Computed values

We ran r2SCAN meta-GGA on TaTiBaKO6 [R3m, No. 160] and found that its least principal strain coefficient in a field along the polar axis is 8.0 pC/N and its largest coupling of a shear thickness vibration is 87.4 %.

When Nb8Li3Na5O24 [R3, No. 146] is calculated with r2SCAN meta-GGA, the least principal strain coefficient in a field along the polar axis is -0.1 pC/N, the largest coupling of a shear thickness vibration is 65.4 %, the largest transverse coefficient e31,f of a clamped film is 5.98 C/m² and the largest harvesting figure e31,f²/ε is 58.3 GPa.

We ran r2SCAN meta-GGA on NaRbSiO3 [P21, No. 4] and found that its least principal strain coefficient in a field along the polar axis is -6.4 pC/N, its largest piezoelectric shear coefficient is 10.5 pC/N and its largest coupling of a shear thickness vibration is 3.5 %.

We ran DFT (PBEsol) on MoBiLuO6 [Pca21, No. 29] and found that its least principal strain coefficient in a field along the polar axis is -0.1 pC/N, its largest coupling of a shear thickness vibration is 14.4 %, its largest transverse coefficient e31,f of a clamped film is 0.87 C/m² and its largest harvesting figure e31,f²/ε is 3.4 GPa.

We ran DFT (PBEsol) on CaNbO3(OH) [P21] and found that its least principal strain coefficient in a field along the polar axis is -7.4 pC/N, its largest coupling of a shear thickness vibration is 68.8 %, its largest transverse coefficient e31,f of a clamped film is 5.76 C/m² and its largest harvesting figure e31,f²/ε is 70.3 GPa.

When VRbB2O6 [Pna21, No. 33] is calculated with r2SCAN meta-GGA, the least principal strain coefficient in a field along the polar axis is -4.1 pC/N, the largest piezoelectric shear coefficient is 10.1 pC/N and the largest coupling of a shear thickness vibration is 3.5 %.

When CaGeP2Se6 [P21, No. 4] is calculated with r2SCAN meta-GGA, the least principal strain coefficient in a field along the polar axis is -3.0 pC/N, the largest coupling of a shear thickness vibration is 1.4 %, the largest transverse coefficient e31,f of a clamped film is 0.15 C/m² and the largest harvesting figure e31,f²/ε is 0.2 GPa.

We ran DFT (PBEsol) on Li2BeH4 [Pna21] and found that its least principal strain coefficient in a field along the polar axis is -13.6 pC/N, its largest coupling of a shear thickness vibration is 21.7 %, its largest transverse coefficient e31,f of a clamped film is 0.64 C/m² and its largest harvesting figure e31,f²/ε is 4.5 GPa.

We ran DFT (PBEsol) on VLaBa2O6 [Cmc21, No. 36] and found that its least principal strain coefficient in a field along the polar axis is 1.0 pC/N, its largest coupling of a shear thickness vibration is 0.1 %, its largest transverse coefficient e31,f of a clamped film is 0.25 C/m² and its largest harvesting figure e31,f²/ε is 0.5 GPa.

When CsV3O12Te2 [P63, No. 173] is calculated with r2SCAN meta-GGA, the least principal strain coefficient in a field along the polar axis is 0.2 pC/N, the largest coupling of a shear thickness vibration is 0.4 %, the largest transverse coefficient e31,f of a clamped film is 0.49 C/m² and the largest harvesting figure e31,f²/ε is 2.5 GPa.

When WBa3O5Cl2 [Imm2, No. 44] is calculated with r2SCAN meta-GGA, the least principal strain coefficient in a field along the polar axis is -20.9 pC/N, the largest coupling of a shear thickness vibration is 15.4 %, the largest transverse coefficient e31,f of a clamped film is 0.86 C/m² and the largest harvesting figure e31,f²/ε is 5.3 GPa.

When NaSCN [Pca21, No. 29] is calculated with DFT (PBEsol), the least principal strain coefficient in a field along the polar axis is -2.8 pC/N, the largest coupling of a shear thickness vibration is 2.6 %, the largest transverse coefficient e31,f of a clamped film is 0.14 C/m² and the largest harvesting figure e31,f²/ε is 0.4 GPa.

When CuLaS2 [P3m1, No. 156] is calculated with DFT (PBEsol), the least principal strain coefficient in a field along the polar axis is -0.5 pC/N, the largest coupling of a shear thickness vibration is 0.9 %, the largest transverse coefficient e31,f of a clamped film is 0.24 C/m² and the largest harvesting figure e31,f²/ε is 0.4 GPa.

When MoBiYO6 [Pca21, No. 29] is calculated with r2SCAN meta-GGA, the least principal strain coefficient in a field along the polar axis is 1.3 pC/N, the largest coupling of a shear thickness vibration is 15.5 %, the largest transverse coefficient e31,f of a clamped film is 0.95 C/m² and the largest harvesting figure e31,f²/ε is 3.9 GPa.

When LaO2H [Pmn21, No. 31] is calculated with r2SCAN meta-GGA, the least principal strain coefficient in a field along the polar axis is -0.8 pC/N, the largest coupling of a shear thickness vibration is 6.0 %, the largest transverse coefficient e31,f of a clamped film is 0.81 C/m² and the largest harvesting figure e31,f²/ε is 4.7 GPa.

We ran r2SCAN meta-GGA on AlLa3S6 [Pnn2, No. 34] and found that its least principal strain coefficient in a field along the polar axis is -19.7 pC/N, its largest coupling of a shear thickness vibration is 14.8 %, its largest transverse coefficient e31,f of a clamped film is 1.29 C/m² and its largest harvesting figure e31,f²/ε is 8.0 GPa.